Computed values

| compound | space group | functional | theoretical minimum direct band gap [eV] |
|---|---|---|---|
| K2LaSbTe3S | Pm | r2SCANh | 2.304 |